Ge$_2$Si (Imma, #74), (001) surface | the study of adsorption in HSE06 (starting from r2SCAN's structures) | energy of sulfur adsorption with the Heyd–Scuseria–Ernzerhof (HSE06) functional: -0.67 eV